Computed values

When Ca on Ga's site next to F on O's site in beta-Ga2O3 (C2/m) (in its lowest form at each charge) is calculated with HSE06 (remark: not checked against measurements), the change in defect formation energy at -1.5% volumetric strain under hydrostatic deformation, charge state 0 is 220 meV, the change in defect formation energy at +1.5% volumetric strain under hydrostatic deformation, charge state 0 is -220 meV, the ΔE_form (-2% biaxial strain, (001) plane, q = 0) is 448 meV, the ΔE_form (+2% biaxial strain, (001) plane, q = 0) is -466 meV, the change in defect formation energy at -1% strain under uniaxial stress along [100], charge state 0 is 52 meV and the change in defect formation energy at +1% strain under uniaxial stress along [100], charge state 0 is -52 meV.